Calculated properties

compound & case & method & remark & result \\
\hline
Ta(NMe2)5 adsorbed on β-Si3N4(0001) with 6.0 F and 6.0 NH per nm² & coverage 0.67 per nm², intact & r2SCAN+rVV10 & - & net atoms-in-molecules (Bader) charge on the adsorbate 0.04 e; VL shift upon adsorption -0.26 eV \\
SiH3 adsorbed on Cl-precovered Rh(111) with 7.0 Cl atoms per nm² & 1.01 nm² cell & rev-vdW-DF2 & an adsorbed state may be short-lived & net QTAIM charge on the adsorbate 0.83 e; work function change upon adsorption, ΔΦ -0.11 eV; top harmonic vibrational frequency of the adsorbed species 2172 cm^-1 \\
Ti(CH2)Cl3 adsorbed on Al-terminated Al3Ti(110) & - & rev-vdW-DF2 & some starts fell apart, so it may be short-lived & net QTAIM charge on the adsorbate -2.48 e; ΔΦ_ads at an area of 1.4 nm² per adsorbate 0.22 eV; top harmonic vibrational frequency of the adsorbed species 2996 cm^-1 \\
CHCH2CH2C adsorbed on Ru(0001) & - & rev-vdW-DF2 & - & net QTAIM charge on the adsorbate -0.76 e; ΔΦ_ads at an area of 1.02 nm² per adsorbate -0.64 eV; top harmonic vibrational frequency of the adsorbed species 2953 cm^-1 \\
CH3C(O)O adsorbed on Co(0001) & - & rev-vdW-DF2 & - & net QTAIM charge on the adsorbate -0.62 e; ΔΦ_ads at an area of 0.85 nm² per adsorbate -0.65 eV; top harmonic vibrational frequency of the adsorbed species 3071 cm^-1 \\
InMe3 adsorbed on bare MgO(100) & coverage 0.71 per nm², intact & r2SCAN+rVV10 & - & net atoms-in-molecules (Bader) charge on the adsorbate -0.17 e; VL shift upon adsorption 0.33 eV \\
Ti(C2H4)Cl3 adsorbed on Al-terminated γ-TiAl(110) & - & rev-vdW-DF2 & - & net QTAIM charge on the adsorbate -2.37 e; ΔΦ_ads at an area of 1.37 nm² per adsorbate 0.26 eV; top harmonic vibrational frequency of the adsorbed species 2987 cm^-1 \\
CH2CC adsorbed on the (110) facet of Al3Ta with Al as the terminating layer & - & rev-vdW-DF2 & - & net QTAIM charge on the adsorbate -2.28 e; ΔΦ_ads at an area of 1.4 nm² per adsorbate -0.04 eV; top harmonic vibrational frequency of the adsorbed species 3017 cm^-1 \\
BH adsorbed on F-precovered Mo(110) with 10.7 F atoms per nm² & 1.12 nm² cell & rev-vdW-DF2 & the layer rearranges into a higher form than its reference, and a lower one may exist; the layer has a lower arrangement that the search missed & net QTAIM charge on the adsorbate -0.47 e; work function change upon adsorption, ΔΦ 0.16 eV; top harmonic vibrational frequency of the adsorbed species 2519 cm^-1 \\
SnCl4 adsorption on Si(100)-2×1 with a single H on each atom of every dimer & coverage 0.85 per nm², intact & r2SCAN+rVV10 & at best metastable, as a reacted form is lower in r2SCAN+rVV10 & net atoms-in-molecules (Bader) charge on the adsorbate -0.03 e; VL shift upon adsorption 0.09 eV \\
MeNH2 adsorbed on bare α-Al2O3(0001) & coverage 0.73 per nm², intact & r2SCAN+rVV10 & - & net atoms-in-molecules (Bader) charge on the adsorbate 0.04 e; VL shift upon adsorption -0.78 eV \\
SiHCH2CHCH2 adsorbed on Si-terminated PtSi(011) (axes b < a < c) & - & rev-vdW-DF2 & - & net QTAIM charge on the adsorbate -0.67 e; ΔΦ_ads at an area of 1.58 nm² per adsorbate -0.45 eV; top harmonic vibrational frequency of the adsorbed species 2992 cm^-1 \\